Relaxed structures from a DFT study of an O vacancy holding one H in amorphous In-Ge oxide (In:Ge = 5:1)

They can include metastable forms and reference structures, such as a clean host or a free molecule. Learned potentials proposed many of the starting structures, and made any amorphous part.

A periodic cell (Ge10In50O95), relaxed in r2SCAN:
155
Lattice="12.6658 0 0 0 12.6658 0 0 0 12.6658" pbc="T T T"
O 0.085 0.729 0.108
In 3.064 2.349 0.059
Ge 8.255 5.025 0.053
O 3.509 5.209 0.145
O 9.138 6.521 0.107
O 7.066 9.369 0.193
Ge 8.738 9.868 0.166
O 8.703 11.621 0.402
O 2.858 0.207 0.608
O 9.998 1.349 0.571
O 4.718 8.003 0.553
In 10.783 12.076 0.588
O 6.583 5.285 0.696
In 0.246 8.749 0.845
O 11.609 6.994 1.019
In 11.721 2.319 1.106
O 8.684 3.696 1.123
O 2.405 9.566 1.08
O 6.291 12.385 1.182
O 4.673 2.223 1.4
O 9.782 9.321 1.438
O 12.253 10.839 1.429
In 6.639 2.792 1.478
O 2.076 3.414 1.572
Ge 2.95 4.974 1.805
In 1.092 12.343 1.77
In 9.652 7.309 2.026
In 6.063 8.968 1.961
In 4.496 0.26 2.138
In 12.302 5.566 2.357
O 1.714 6.09 2.355
In 7.958 12.122 2.541
O 12.224 3.564 2.62
O 4.572 10.517 2.62
Ge 2.948 9.848 2.698
O 7.7 1.509 2.799
O 7.626 7.491 2.782
O 12.479 0.986 2.9
In 6.228 5.804 2.944
O 0.197 8.625 2.939
O 10.053 11.871 2.895
O 4.224 4.784 2.975
O 10.238 5.548 3.002
O 4.98 7.502 3.072
In 9.074 3.812 3.261
O 6.951 3.919 3.291
In 11.311 10.039 3.32
O 1.829 11.058 3.258
O 2.694 0.978 3.351
In 1.27 2.531 3.368
O 7.131 10.263 3.434
O 10.202 8.241 3.957
O 2.961 8.729 4.036
O 5.429 0.114 4.101
In 1.296 7.362 4.227
In 10.85 0.541 4.393
O 9.84 2.41 4.533
O 12.598 5.824 4.537
In 8.289 8.862 4.481
In 6.872 1.675 4.707
Ge 4.394 7.45 4.738
In 5.333 10.774 4.802
O 12.005 11.215 4.91
O 1.967 3.533 5.032
In 3.96 4.409 5.147
O 8.79 5.035 5.137
O 5.615 5.97 5.102
In 10.603 6.23 5.095
O 8.266 12.648 5.11
In 3.576 0.77 5.243
O 4.882 2.471 5.232
O 3.029 6.418 5.205
In 1.501 10.554 5.321
O 5.164 8.751 5.614
O 3.466 11.367 5.573
O 0.896 8.635 5.853
O 9.399 10.21 6.014
O 7.939 7.803 6.193
O 11.327 0.842 6.433
In 9.353 3.336 6.442
In 0.608 4.304 6.387
In 7.297 5.785 6.409
Ge 8.233 11.499 6.421
O 7.334 2.602 6.53
O 11.188 4.369 6.509
O 6.68 10.665 6.46
O 10.863 7.272 6.881
O 0.992 11.317 7.133
In 11.597 11.56 7.079
O 3.302 1.285 7.306
O 4.341 4.287 7.253
In 5.187 2.369 7.399
In 6.33 8.681 7.416
In 1.343 7.647 7.577
In 9.661 8.688 7.63
O 6.121 0.419 7.73
O 0.485 5.837 7.753
O 0.89 2.725 7.881
O 8.691 5.108 7.873
O 3.42 7.65 7.934
O 8.873 12.15 7.94
O 6.267 6.599 8.119
In 1.907 0.07 8.276
O 9.619 2.373 8.281
In 10.996 5.669 8.276
In 11.634 2.004 8.365
In 7.872 1.349 8.5
In 4.35 5.873 8.626
O 10.885 10.238 8.625
O 8.007 9.136 8.661
O 12.442 0.077 8.967
O 5.387 9.563 9.098
O 3.282 11.376 9.118
In 5.396 11.731 9.09
O 6.293 2.641 9.204
O 1.205 8.871 9.25
O 11.464 4.012 9.437
In 3.312 9.178 9.398
In 2.201 3.04 9.501
O 2.694 5.041 9.518
In 7.906 5.891 9.621
O 9.937 6.835 9.713
In 9.322 11.37 9.925
In 12.408 10.043 10.147
O 1.797 1.057 10.321
O 7.193 11.269 10.36
O 8.511 0.846 10.547
O 5.643 4.889 10.451
In 7.035 9.15 10.539
O 11.672 1.889 10.646
Ge 5.653 3.142 10.734
O 4.958 0.03 10.941
Ge 12.643 0.343 10.851
O 3.933 2.729 10.88
O 3.718 7.341 10.864
Ge 12.227 4.046 11.009
O 6.947 7.156 10.955
O 8.481 4.336 11.109
O 12.547 5.824 11.081
O 0.952 11.456 11.122
O 11.073 11.843 11.104
O 9.17 9.547 11.173
In 2.013 5.896 11.267
In 3.016 11.986 11.263
In 9.614 2.403 11.419
O 1.255 3.619 11.388
O 3.505 9.922 11.389
In 10.89 7.058 11.569
O 11.845 8.878 11.716
In 6.843 0.094 11.874
O 6.618 2.386 12.011
In 5.296 6.34 11.983
O 11.108 3.821 12.357
O 1.719 7.603 12.445
Ge 3.245 8.507 12.386

A periodic cell (Ge10HIn50O94, charge +1), relaxed in r2SCAN:
155
Lattice="12.6658 0 0 0 12.6658 0 0 0 12.6658" pbc="T T T"
Ge 8.248 4.939 0.05
In 3.293 2.31 0.124
O 3.534 5.226 0.123
O 9.162 6.431 0.104
Ge 8.754 9.843 0.233
O 7.046 9.47 0.253
O 4.723 8.024 0.482
O 8.819 11.589 0.503
In 10.898 11.975 0.478
O 2.891 0.208 0.602
O 6.602 5.291 0.694
In 11.916 2.421 0.788
In 0.256 8.668 0.882
O 10.217 1.247 0.992
O 11.645 6.88 1.01
O 6.476 0.142 1.116
O 2.382 9.506 1.063
O 8.67 3.646 1.162
In 6.797 2.471 1.482
O 2.108 3.406 1.473
O 9.809 9.224 1.458
O 12.28 10.874 1.542
O 4.753 2.236 1.565
H 9.518 1.386 1.662
Ge 2.958 4.969 1.777
In 1.081 12.488 1.879
In 9.698 7.215 2.033
In 6.082 8.829 1.958
In 4.533 0.226 2.181
In 12.345 5.463 2.416
O 1.719 6.06 2.359
O 12.244 3.393 2.542
O 4.629 10.534 2.511
Ge 2.998 9.865 2.641
In 7.875 12.029 2.577
O 7.654 7.35 2.79
O 8.183 1.452 2.892
In 6.236 5.627 2.901
O 4.205 4.712 2.967
O 10.296 5.463 3.041
O 4.984 7.36 2.962
O 0.167 8.568 2.959
In 1.364 2.39 3.248
O 1.893 11.056 3.248
O 9.977 11.713 3.188
O 6.908 3.671 3.34
In 9.06 3.79 3.32
O 2.897 0.927 3.42
In 11.339 10.007 3.415
O 7.166 10.127 3.42
O 5.922 12.661 3.801
O 3.053 8.698 3.936
O 10.203 8.17 3.984
In 1.334 7.415 4.248
In 8.274 8.713 4.484
In 10.181 0.566 4.578
O 12.645 5.831 4.577
Ge 4.426 7.415 4.644
In 6.821 1.716 4.678
O 9.931 2.58 4.728
In 5.45 10.784 4.733
O 1.964 3.432 4.98
O 5.63 5.924 5.005
In 3.941 4.36 5.109
O 8.697 5.106 5.116
In 10.592 6.231 5.11
O 12.191 10.893 5.11
O 3.052 6.41 5.173
O 8.232 0.02 5.324
O 4.779 2.284 5.315
In 1.661 10.709 5.347
In 3.245 0.826 5.483
O 5.278 8.692 5.495
O 3.706 11.411 5.579
O 1.165 8.755 5.904
O 9.473 10.211 6.118
O 1.468 12.634 6.243
In 0.534 4.289 6.263
O 7.952 7.8 6.278
O 11.052 0.545 6.446
In 7.181 5.795 6.416
O 7.326 2.575 6.532
O 11.116 4.482 6.506
O 6.689 10.628 6.465
Ge 8.238 11.415 6.528
In 9.258 3.498 6.561
O 10.922 7.326 6.866
In 11.421 11.256 6.993
O 4.599 4.407 7.132
In 5.218 2.423 7.438
In 6.284 8.711 7.423
In 1.421 7.581 7.538
O 6.054 0.399 7.718
O 0.527 5.792 7.717
O 0.68 2.795 7.817
In 9.585 8.525 7.772
O 3.278 1.687 7.852
O 8.591 5.118 7.882
O 3.481 7.656 7.912
O 8.844 12.098 8.034
In 11.64 1.685 8.108
In 1.936 0.072 8.248
O 6.266 6.678 8.155
O 9.612 2.339 8.329
In 11.09 5.75 8.265
In 7.825 1.27 8.44
In 4.367 5.876 8.618
O 7.964 9.244 8.709
O 10.855 10.07 8.661
O 12.539 12.342 8.713
O 3.229 11.339 9.048
O 1.208 8.932 9.109
O 5.367 9.595 9.121
In 5.341 11.737 9.091
O 6.341 2.657 9.217
In 2.216 2.958 9.348
O 2.702 4.985 9.42
In 3.306 9.152 9.391
O 11.159 4.077 9.507
In 7.846 5.963 9.618
O 9.895 6.943 9.62
In 9.296 11.232 9.922
In 12.412 9.977 10.133
O 1.684 1.003 10.248
O 11.634 1.668 10.26
O 5.614 4.935 10.398
O 7.194 11.304 10.404
O 8.526 0.946 10.515
In 9.714 2.694 10.547
In 6.966 9.194 10.6
Ge 12.64 0.247 10.725
Ge 5.621 3.193 10.701
O 3.709 7.321 10.813
O 4.91 0.021 10.931
O 3.904 2.763 10.885
Ge 12.204 4.278 10.888
O 12.501 6.014 10.89
O 8.411 4.391 11.04
O 6.938 7.203 11
O 11.056 11.749 11.013
O 0.936 11.389 11.111
O 1.153 3.707 11.226
In 2.055 5.861 11.19
O 9.142 9.465 11.237
In 2.968 11.974 11.27
O 3.468 9.912 11.364
In 10.792 7.161 11.554
In 6.861 0.238 11.746
O 11.835 8.914 11.779
O 6.533 2.451 12
In 5.298 6.334 11.99
O 11.053 3.734 12.121
O 1.709 7.554 12.394
Ge 3.219 8.489 12.359
O 12.637 0.681 12.583

A periodic cell (Ge10HIn50O94, charge +1), relaxed in HSE06:
155
Lattice="12.6658 0 0 0 12.6658 0 0 0 12.6658" pbc="T T T"
Ge 8.243 4.932 0.037
O 3.532 5.276 0.14
O 9.191 6.398 0.098
In 3.332 2.268 0.164
O 7.068 9.471 0.245
Ge 8.77 9.845 0.22
O 4.718 8.044 0.469
O 8.874 11.574 0.539
In 10.937 11.977 0.469
O 2.896 0.19 0.594
O 6.612 5.319 0.674
In 11.912 2.417 0.791
In 0.251 8.662 0.898
O 11.656 6.875 1.029
O 6.504 0.104 1.09
O 2.375 9.499 1.069
O 10.292 1.201 1.16
O 8.657 3.646 1.163
O 9.815 9.188 1.419
In 6.829 2.442 1.487
O 2.163 3.395 1.476
O 4.804 2.189 1.575
O 12.28 10.895 1.579
H 9.545 1.356 1.765
Ge 2.968 4.972 1.778
In 6.081 8.823 1.922
In 1.093 12.503 1.928
In 9.711 7.205 2.018
In 4.571 0.179 2.152
In 12.353 5.474 2.435
O 1.723 6.04 2.372
O 12.291 3.418 2.501
O 4.629 10.522 2.491
Ge 3 9.861 2.637
In 7.9 12 2.555
O 7.67 7.324 2.765
O 8.158 1.41 2.906
In 6.237 5.608 2.886
O 4.212 4.711 2.968
O 10.301 5.468 3.046
O 5.03 7.353 2.954
O 0.172 8.576 2.97
In 1.384 2.394 3.237
O 6.924 3.665 3.327
In 9.05 3.825 3.327
O 1.906 11.045 3.267
O 9.95 11.67 3.285
O 2.934 0.918 3.361
O 7.17 10.103 3.393
In 11.36 10.014 3.456
O 5.915 12.637 3.807
O 3.075 8.661 3.889
O 10.194 8.182 3.977
In 1.353 7.414 4.245
In 8.249 8.658 4.428
In 10.127 0.577 4.596
O 12.637 5.862 4.577
Ge 4.446 7.397 4.622
In 6.812 1.691 4.691
O 9.885 2.587 4.717
In 5.489 10.743 4.713
O 1.934 3.482 4.947
O 5.643 5.911 4.993
In 3.92 4.356 5.103
O 8.704 5.129 5.118
In 10.598 6.248 5.107
O 3.074 6.405 5.151
O 12.227 10.842 5.168
O 4.759 2.246 5.336
O 8.211 0.035 5.377
In 3.326 0.717 5.373
In 1.679 10.684 5.364
O 5.28 8.67 5.488
O 3.737 11.334 5.533
O 1.234 8.729 5.905
O 7.943 7.829 6.248
O 9.504 10.251 6.178
O 1.575 12.634 6.224
In 0.523 4.296 6.271
O 11.059 0.549 6.425
In 7.194 5.834 6.402
O 7.307 2.58 6.528
O 11.104 4.491 6.494
O 6.702 10.613 6.454
In 9.237 3.518 6.552
Ge 8.236 11.415 6.555
O 10.876 7.328 6.869
In 11.424 11.276 7.01
O 4.547 4.393 7.115
In 6.272 8.709 7.42
In 5.173 2.421 7.451
In 1.42 7.586 7.56
O 6.027 0.406 7.734
O 0.498 5.817 7.698
O 0.667 2.816 7.817
In 9.591 8.581 7.752
O 8.576 5.135 7.876
O 3.464 7.646 7.949
O 3.279 1.734 7.999
In 11.64 1.692 8.08
O 6.248 6.67 8.13
O 8.799 12.112 8.065
In 1.949 0.119 8.24
O 9.601 2.344 8.299
In 11.065 5.757 8.251
In 7.796 1.296 8.422
In 4.357 5.859 8.596
O 7.941 9.187 8.693
O 10.852 10.099 8.681
O 12.553 12.368 8.664
O 3.21 11.352 9.039
O 1.199 8.944 9.108
O 5.357 9.613 9.112
In 5.314 11.746 9.097
O 6.301 2.655 9.224
In 2.203 2.976 9.385
O 2.702 4.999 9.447
In 3.299 9.162 9.396
O 11.148 4.1 9.505
In 7.859 5.995 9.611
O 9.909 6.932 9.639
In 9.29 11.306 9.951
In 12.4 9.968 10.142
O 11.607 1.661 10.214
O 1.655 1.006 10.256
O 5.596 4.943 10.403
O 7.182 11.321 10.406
O 8.506 0.973 10.503
In 9.706 2.709 10.498
In 6.981 9.214 10.58
Ge 12.63 0.267 10.711
Ge 5.605 3.209 10.711
O 3.691 7.343 10.838
O 4.879 0.011 10.932
O 3.9 2.787 10.946
Ge 12.189 4.273 10.886
O 12.5 5.998 10.932
O 8.399 4.396 11.027
O 6.926 7.225 10.972
O 11.05 11.775 11.012
O 0.905 11.4 11.081
O 1.132 3.71 11.214
In 2.056 5.864 11.212
O 9.134 9.523 11.213
In 2.932 11.974 11.259
O 3.419 9.917 11.361
In 10.811 7.146 11.561
In 6.819 0.265 11.716
O 11.834 8.905 11.788
O 6.522 2.457 12.002
In 5.297 6.357 11.975
O 11.042 3.686 12.097
O 1.698 7.558 12.405
Ge 3.205 8.491 12.356
O 12.611 0.697 12.558

A periodic cell (Ge10HIn50O94, charge +1), relaxed in r2SCAN:
155
Lattice="12.6658 0 0 0 12.6658 0 0 0 12.6658" pbc="T T T"
Ge 8.34 4.856 0.111
O 3.526 5.338 0.155
O 9.171 6.385 0.153
O 7.22 9.448 0.233
Ge 8.927 9.833 0.189
In 11.138 12.193 0.156
In 3.17 2.241 0.285
O 11.601 4.094 0.265
O 4.814 8.102 0.394
O 9.138 11.557 0.472
O 2.974 0.09 0.556
O 0.017 0.945 0.728
O 6.638 5.13 0.718
In 0.266 8.699 0.854
O 11.641 6.954 0.98
O 2.407 9.514 1.038
O 6.648 12.34 1.069
O 8.811 3.634 1.312
In 11.108 2.255 1.372
O 9.936 9.138 1.403
In 6.692 2.717 1.529
O 2.071 3.501 1.524
O 12.261 10.867 1.457
O 4.739 2.03 1.625
Ge 2.922 5.065 1.774
In 1.201 12.313 1.769
In 6.17 8.926 1.915
In 4.777 12.616 1.876
In 12.232 5.241 2.017
In 9.709 7.205 2.062
O 1.551 5.976 2.41
In 8.364 12.182 2.425
O 4.62 10.46 2.472
O 10.398 0.579 2.612
Ge 2.992 9.783 2.641
O 7.669 7.41 2.782
O 7.701 1.454 2.885
O 12.096 3.296 2.906
O 4.193 4.783 2.93
In 6.209 5.778 2.865
O 4.958 7.491 2.923
O 0.216 8.616 2.954
O 10.369 5.478 3.063
O 2.235 0.979 3.185
O 1.954 11.039 3.245
In 11.345 9.989 3.334
H 9.713 10.934 3.319
In 1.334 2.768 3.378
O 6.858 3.865 3.372
O 7.175 10.213 3.417
In 8.96 3.962 3.477
O 5.322 0.071 3.95
O 10.217 8.143 4.017
O 2.976 8.654 3.957
In 1.243 7.326 4.236
In 8.301 8.803 4.495
In 10.382 0.767 4.638
Ge 4.385 7.471 4.623
In 6.693 1.615 4.683
In 5.438 10.722 4.696
O 9.714 2.676 4.85
In 3.389 0.613 4.945
O 12.634 5.786 4.88
O 5.623 6.026 4.949
O 12.124 11.063 5.015
O 2.041 3.618 5.095
In 4.019 4.427 5.118
In 10.623 6.321 5.12
O 8.36 12.618 5.08
O 8.756 5.225 5.246
O 3.041 6.422 5.155
O 4.664 2.309 5.296
In 1.579 10.718 5.337
O 5.257 8.703 5.513
O 3.641 11.229 5.552
O 0.989 8.765 5.869
O 1.616 0.125 6.016
O 9.51 10.153 6.036
O 7.95 7.814 6.279
In 0.608 4.365 6.426
O 6.752 10.642 6.367
Ge 8.311 11.406 6.364
O 11.158 0.646 6.516
O 7.265 2.471 6.513
In 7.05 5.832 6.474
In 9.136 3.56 6.673
O 11.201 4.083 7.017
O 10.903 7.082 7.03
In 11.391 11.285 6.974
O 4.921 4.524 7.075
In 5.219 2.436 7.427
In 6.336 8.776 7.411
In 1.33 7.61 7.509
O 6.026 0.336 7.654
O 0.857 2.753 7.849
In 9.586 8.394 7.795
O 8.356 5.044 7.929
O 3.401 7.652 7.851
O 8.911 12.096 7.865
In 2.124 0.231 7.995
In 11.574 2.104 7.991
O 0.571 5.786 7.955
O 3.435 1.824 8.185
O 6.259 6.795 8.246
In 7.785 1.208 8.391
O 9.504 2.38 8.443
O 0.17 11.997 8.538
In 11.202 5.605 8.579
In 4.391 5.941 8.59
O 10.863 9.982 8.554
O 8.035 9.297 8.717
O 3.235 11.381 8.97
O 1.219 8.886 9.139
O 5.375 9.578 9.099
In 5.362 11.728 9.11
O 6.284 2.531 9.288
In 3.311 9.176 9.306
O 2.832 4.968 9.436
In 2.25 2.968 9.5
In 7.787 5.776 9.735
O 9.847 6.818 9.685
In 9.22 11.132 9.777
O 11.716 1.512 10.022
O 1.7 0.932 10.126
O 11.093 3.965 10.058
In 12.414 9.951 10.07
Ge 0.036 0.085 10.204
O 8.439 0.696 10.358
O 7.155 11.172 10.423
O 5.701 4.841 10.477
In 6.995 9.101 10.617
In 9.728 2.351 10.681
O 11.09 11.697 10.727
Ge 5.615 3.087 10.786
O 3.758 7.328 10.778
O 12.491 6.019 10.906
O 4.932 12.655 10.957
O 3.899 2.759 11.101
In 2.068 5.92 11.11
O 6.984 7.131 11.07
In 2.94 12.004 11.149
O 8.494 4.234 11.151
O 9.235 9.396 11.188
O 0.84 11.488 11.243
O 1.257 3.767 11.288
Ge 12.257 4.301 11.322
O 3.376 9.922 11.29
In 10.755 7.214 11.577
In 6.914 0.153 11.747
O 11.891 8.913 11.729
In 5.314 6.294 12.009
O 6.571 2.345 12.086
Ge 3.26 8.499 12.306
O 1.758 7.547 12.406
O 10.075 1.423 12.5

A periodic cell (Ge10HIn50O94, charge +1), relaxed in HSE06:
155
Lattice="12.6658 0 0 0 12.6658 0 0 0 12.6658" pbc="T T T"
Ge 8.326 4.856 0.11
In 11.182 12.176 0.126
O 3.528 5.355 0.171
O 9.186 6.363 0.156
O 7.232 9.455 0.233
Ge 8.935 9.842 0.183
In 3.227 2.209 0.299
O 11.63 4.073 0.264
O 4.807 8.096 0.408
O 9.193 11.553 0.483
O 2.991 0.078 0.574
O 0.025 0.908 0.748
O 6.638 5.163 0.708
In 0.265 8.688 0.855
O 11.644 6.945 0.983
O 2.406 9.498 1.045
O 6.692 12.355 1.042
O 8.79 3.64 1.313
In 11.149 2.233 1.366
O 9.929 9.123 1.386
In 6.706 2.714 1.542
O 2.129 3.459 1.532
O 12.274 10.861 1.462
O 4.775 1.99 1.639
Ge 2.925 5.045 1.777
In 1.217 12.308 1.793
In 6.18 8.919 1.902
In 4.832 12.584 1.871
In 12.221 5.231 2.002
In 9.713 7.203 2.051
O 1.538 5.918 2.418
O 4.626 10.453 2.449
In 8.416 12.234 2.376
O 10.385 0.62 2.645
Ge 3.005 9.778 2.633
O 7.684 7.397 2.77
O 7.671 1.443 2.911
O 12.115 3.293 2.885
O 4.19 4.794 2.941
In 6.209 5.78 2.865
O 5.002 7.495 2.943
O 0.211 8.595 2.949
O 10.377 5.488 3.063
O 2.186 0.974 3.225
O 1.965 11.023 3.245
O 6.874 3.888 3.345
In 11.366 9.987 3.34
H 9.715 10.936 3.315
In 1.343 2.783 3.384
O 7.153 10.184 3.421
In 8.957 3.997 3.476
O 5.321 0.045 3.948
O 2.99 8.624 3.916
O 10.214 8.154 4.012
In 1.255 7.317 4.231
In 8.301 8.8 4.451
Ge 4.396 7.462 4.623
In 10.318 0.815 4.657
In 6.671 1.579 4.704
In 5.449 10.699 4.696
In 3.385 0.58 4.929
O 9.684 2.718 4.858
O 12.628 5.816 4.909
O 5.627 6.013 4.962
O 12.155 11.004 5.038
O 2.013 3.651 5.093
In 3.999 4.419 5.119
In 10.628 6.341 5.116
O 3.054 6.421 5.142
O 8.348 12.626 5.112
O 8.769 5.253 5.248
O 4.646 2.276 5.296
In 1.6 10.689 5.334
O 5.231 8.695 5.535
O 3.649 11.203 5.511
O 1.041 8.74 5.864
O 1.652 0.076 6.043
O 9.511 10.179 6.049
O 7.939 7.865 6.246
In 0.591 4.396 6.437
In 7.084 5.897 6.45
O 6.746 10.649 6.372
Ge 8.3 11.413 6.385
O 11.157 0.659 6.497
O 7.243 2.461 6.514
In 9.105 3.579 6.682
O 11.175 4.101 7.023
O 10.836 7.086 7.036
In 11.426 11.315 6.964
O 4.821 4.482 7.073
In 5.192 2.425 7.43
In 6.324 8.786 7.416
In 1.319 7.633 7.534
O 6.013 0.341 7.693
In 9.588 8.494 7.699
O 0.828 2.811 7.857
O 8.304 5.048 7.924
O 3.371 7.646 7.894
O 8.879 12.111 7.882
In 2.152 0.201 8.008
In 11.563 2.125 7.971
O 0.53 5.827 7.95
O 3.408 1.822 8.185
O 6.225 6.796 8.197
In 7.766 1.231 8.403
O 9.493 2.388 8.431
In 4.371 5.925 8.548
O 10.871 10.018 8.534
O 0.185 12.004 8.514
In 11.176 5.614 8.572
O 8.037 9.287 8.7
O 3.246 11.369 8.989
O 1.213 8.935 9.127
O 5.376 9.579 9.108
In 5.359 11.719 9.127
O 6.252 2.535 9.292
In 3.312 9.168 9.332
In 2.241 2.97 9.49
O 2.841 4.968 9.459
In 7.806 5.784 9.741
O 9.861 6.762 9.739
In 9.22 11.165 9.777
O 11.702 1.49 9.975
O 1.696 0.922 10.113
O 11.1 3.959 10.07
In 12.391 9.942 10.08
Ge 0.041 0.083 10.166
O 8.425 0.729 10.366
O 7.157 11.19 10.412
O 5.705 4.852 10.49
In 7.028 9.117 10.601
In 9.743 2.35 10.678
O 11.094 11.698 10.708
Ge 5.61 3.108 10.792
O 3.745 7.337 10.81
O 12.525 5.996 10.939
O 6.97 7.15 11.03
O 4.914 12.631 10.972
O 3.904 2.761 11.12
In 2.087 5.903 11.137
O 8.482 4.231 11.155
O 9.225 9.453 11.174
O 0.824 11.495 11.22
In 2.925 11.988 11.16
O 1.262 3.745 11.274
Ge 12.274 4.282 11.319
O 3.352 9.914 11.304
In 10.794 7.158 11.593
In 6.888 0.178 11.722
O 11.884 8.887 11.727
In 5.319 6.312 11.998
O 6.547 2.357 12.097
Ge 3.254 8.488 12.317
O 1.756 7.539 12.42
O 10.131 1.421 12.485

A periodic cell (Ge10HIn50O94, charge +1), relaxed in r2SCAN:
155
Lattice="12.6658 0 0 0 12.6658 0 0 0 12.6658" pbc="T T T"
O 0.256 0.694 0.132
Ge 8.2 5.015 0.057
O 9.08 6.526 0.103
In 3.159 2.277 0.22
O 3.427 5.221 0.172
O 7.079 9.495 0.221
Ge 8.78 9.907 0.204
O 4.709 8.105 0.428
O 3.085 0.111 0.476
O 8.809 11.665 0.471
O 10.358 1.527 0.588
In 12.266 2.55 0.715
O 6.543 5.329 0.685
In 10.853 12.213 0.667
In 0.189 8.597 0.853
O 11.567 6.891 1
O 2.416 9.697 0.984
In 1.346 11.744 1.048
O 8.654 3.684 1.114
O 6.411 12.655 1.184
O 1.775 3.348 1.364
O 12.203 10.791 1.413
O 4.721 2.226 1.548
In 6.756 2.511 1.504
O 9.785 9.308 1.476
Ge 2.756 4.845 1.779
In 6.101 8.831 1.916
In 9.621 7.304 2.027
In 4.52 0.217 2.179
O 1.581 6.022 2.328
O 11.698 3.473 2.489
In 12.226 5.532 2.472
O 4.66 10.469 2.549
Ge 3.013 9.839 2.641
In 8.012 12.078 2.553
O 7.601 7.427 2.802
O 7.957 1.455 2.92
O 4.041 4.648 2.948
In 6.137 5.615 2.863
O 4.936 7.349 2.91
O 0.2 8.624 2.929
O 10.161 11.899 3.027
O 10.188 5.589 3.06
O 1.892 11.09 3.126
In 9.092 3.795 3.244
H 12.019 2.984 3.272
O 6.931 3.76 3.287
O 2.872 0.922 3.389
In 11.367 10.056 3.398
O 7.237 10.217 3.391
O 3.016 8.663 3.907
O 10.207 8.269 3.983
O 5.63 0.04 4.068
In 1.024 1.531 4.25
In 1.298 7.416 4.257
In 8.263 8.752 4.495
In 10.519 0.608 4.624
O 12.561 5.902 4.571
Ge 4.414 7.354 4.612
In 6.893 1.708 4.743
O 9.854 2.553 4.681
In 5.489 10.658 4.692
O 5.582 5.879 4.968
O 1.863 3.394 5.114
In 3.808 4.295 5.088
O 8.72 5.101 5.131
In 10.548 6.282 5.149
O 3.01 6.402 5.143
O 12.156 11.072 5.108
In 3.747 0.56 5.244
O 8.398 0.019 5.25
O 4.816 2.334 5.345
In 1.623 10.767 5.268
O 5.326 8.616 5.443
O 3.7 11.157 5.596
O 1.064 8.826 5.858
O 1.703 0.199 5.98
O 9.526 10.247 6.18
O 7.989 7.773 6.256
In 0.56 4.223 6.45
In 7.164 5.763 6.379
O 6.758 10.613 6.405
O 7.287 2.709 6.529
In 9.271 3.485 6.532
O 11.143 4.464 6.505
Ge 8.277 11.475 6.517
O 11.22 0.634 6.595
O 10.959 7.357 6.917
O 4.487 4.437 7.112
In 11.362 11.314 7.078
In 6.316 8.684 7.388
In 5.239 2.507 7.457
In 1.228 7.666 7.533
O 6.161 0.45 7.603
O 0.502 5.805 7.786
In 9.606 8.547 7.825
O 0.791 2.575 7.94
O 8.604 5.161 7.874
O 3.319 7.707 7.861
In 1.862 0.39 8.082
O 6.199 6.642 8.104
O 8.851 12.13 8.056
O 3.438 1.754 8.193
O 9.58 2.368 8.265
In 10.995 5.711 8.275
In 11.554 1.85 8.386
In 4.26 5.954 8.525
In 7.869 1.333 8.552
O 7.927 9.166 8.689
O 10.833 10.141 8.743
O 3.185 11.501 8.87
In 5.382 11.778 8.929
O 12.632 12.38 8.879
O 1.143 9.098 9.047
O 5.334 9.647 9.005
In 3.252 9.304 9.214
O 6.337 2.622 9.274
O 11.331 3.987 9.382
In 2.333 2.994 9.512
O 2.736 5.023 9.504
In 7.774 5.858 9.633
O 9.849 6.907 9.643
In 9.342 11.368 10.015
In 12.416 10.08 10.213
O 1.72 1.029 10.388
O 7.202 11.277 10.367
O 11.654 1.702 10.536
O 5.69 4.876 10.475
O 8.579 0.845 10.603
In 6.979 9.189 10.565
O 5.012 0.078 10.766
Ge 0.056 0.271 10.838
Ge 5.658 3.135 10.79
Ge 12.217 4.294 10.824
O 12.512 6.04 10.847
O 3.68 7.347 10.799
O 6.878 7.197 10.955
In 3.08 12.084 11.019
O 3.947 2.767 11.052
O 8.487 4.345 11.115
O 11.168 11.79 11.146
In 2.025 5.904 11.242
O 9.175 9.537 11.213
O 3.475 9.975 11.216
O 1.151 3.718 11.253
O 1.037 11.394 11.375
In 9.69 2.429 11.458
In 10.764 7.122 11.535
O 11.837 8.856 11.729
In 6.834 0.115 11.81
O 6.642 2.353 12.034
In 5.226 6.332 11.973
O 11.191 3.927 12.212
Ge 3.243 8.568 12.234
O 1.731 7.648 12.415
